Calculations on SiF<sub>3</sub>-OSi(OH)<sub>3</sub> + NH<sub>4</sub>⁺/F⁻ (aqueous Si–O cleavage, SiO<sub>2</sub> cluster model) (3 more waters included explicitly, 1 mol dm⁻³ etchant with its components already associated, proceeds associatively) with LC-ωPBE-D3(BJ)/SMD//B3LYP-D4 (remark: this method missed its lab check) yield an activation free energy at 25 °C (largest rise from the reactants or any earlier minimum) of 36.4 kJ mol⁻¹ and a common logarithm of the transition-state theory (TST) rate per bond per second with 1 molar pre-associated etchant at 25 °C of 6.4. With ωB97M-V/SMD//B3LYP-D4, we obtain for the aqueous-phase oxidation of Ge(SiH<sub>3</sub>)(OH)<sub>2</sub>-SiH<sub>3</sub> (a cluster representing SiGe) at the Ge-Si bond by the HO<sub>2</sub>⁻ ion (1 further explicit water, etchant at 1 mol/L, multistep oxidation) (remark: this method missed its lab check; with so few waters the separated reactants lie too high, so the etchant seems too reactive; ωB97M-V's barriers for Ge and SiGe are far above those from measured etch rates) an activation free energy at 25 °C (largest rise from the reactants or any earlier minimum) of 38.1 kJ mol⁻¹ and a log₁₀(k<sub>TST</sub>/s⁻¹) per bond (25 °C, [etchant] = 1 M) of 6.1.